DFT results

Compound	Space group	System	Theory	Remark	Result	expt.
ScMg2	P-3m1, No. 164	-	r2SCAN meta-GGA	the magnetic order is undecided	total magnetic moment per atom 0.18 μ_B/atom	-
ThSb3N	P4/nmm, No. 129	-	r2SCAN+rVV10	-	bulk modulus 80 GPa	-
Y3AsSe3	Pm-3m	Cl on Se's site	a hydrogen-like model (on r2SCAN+rVV10's band mass)	a hydrogen-like estimate	Cl donor level below the conduction band minimum 0.01 eV; depth of the defect's deepest level from the nearer band edge 0.01 eV	-
Ta7B2C6	Immm	(010) surface	r2SCAN meta-GGA	-	specific surface energy 0.98 J/m^2	-
thiospinel CuIr2S4	Fd-3m	(100) surface	the study of adsorption in HSE06+D4 (starting from r2SCAN+rVV10's structures)	-	HSE06-D4 Ead of H -1.13 eV	-
MgNiScTaO6	R3, No. 146	-	r2SCAN+U, with HSE06's ε∞	-	low-frequency dielectric constant 16.9	-
Ac2BeO4	P21/c, No. 14	-	r2SCAN meta-GGA	-	mass density 9.10 g/cm³; energy relative to competing phases 3 meV atom⁻¹; atomization energy per atom 6.59 eV per atom	-
rock salt strontium sulfide	-	-	r2SCAN+rVV10	-	mass density 3.65 g/cm³; energy relative to competing phases -387 meV atom⁻¹; atomization energy per atom 4.99 eV per atom	density = 3.7 g/cm³ (NaCl type), cohesive energy = 226 kcal/mol (298 K)
Zr4GaSi3	Cm, No. 8	-	r2SCAN meta-GGA	-	formation energy from the elements -0.94 eV per atom	-
Ti3BO(023)	Cmcm, No. 63	-	r2SCAN meta-GGA	-	specific surface energy 2.22 J/m^2	-
Li2PdGeO4	Pnnm	(001) surface	r2SCAN meta-GGA	-	work function 5.39 eV	-
BiIn(BO3)2	R-3, No. 148	neutral oxygen vacancy (V_O)	HSE06 hybrid DFT	-	ΔM_tot per vacancy 0.00 Bohr magnetons	-
Hf5ZrN4	Pmmm	(130) surface	r2SCAN meta-GGA	-	specific surface energy 1.69 J/m^2	-
Ag10Te	I4/mmm	-	r2SCAN+rVV10, for its lowest face	-	E_surf 0.16 J/m^2; work function 4.65 eV	-
Ni6Mo2Sb2O17	R32, No. 155	-	r2SCAN+U+rVV10	-	bulk modulus 89 GPa	-
Ba4Se3	R-3m, No. 166	-	r2SCAN+rVV10	-	mass density 4.50 g/cm³; energy relative to competing phases 38 meV atom⁻¹; atomization energy per atom 4.44 eV per atom; electronic DOS g(EF) 0.40 per eV per atom	-
Li2Ni23O24	P2/m, No. 10	-	r2SCAN+U	-	shear modulus of elasticity 95 GPa; E 246 GPa	-
In3SbS6	P21/m, No. 11	-	the study of doping limits (r2SCAN+rVV10, against HSE06's band edges)	-	EC − EF at the n-type doping limit 0.84 eV; E_pin(p-type) − E_VBM 0.78 eV	-
CaBiSbO6(0001)	P312, No. 149	-	band alignment in G0W0 (on r2SCAN's bands)	-	G₀W₀ ionisation potential (IP) 7.36 eV; one-shot GW electron affinity at the most stable facet 3.59 eV	-
Mg3Pd13Si2	P4/mmm, No. 123	-	DFT (PBEsol)	-	mass density 9.31 g/cm³; energy relative to competing phases 16 meV atom⁻¹; electronic DOS g(EF) 0.73 per eV per atom	-
Ba3Pd2(0001)	P63/mmc, No. 194	-	r2SCAN meta-GGA	-	work function 1.94 eV	-
Li2SbAsO4F4	P-1, No. 2	-	r2SCAN+rVV10	-	bulk modulus 104 GPa	-
Zr2SeS3	Imm2	-	HSE06 hybrid DFT	-	calculated band gap 0.87 eV	-
Ba2ThZrO6	P21/c, No. 14	-	r2SCAN meta-GGA	-	volume per atom 16.6 Å3/atom	-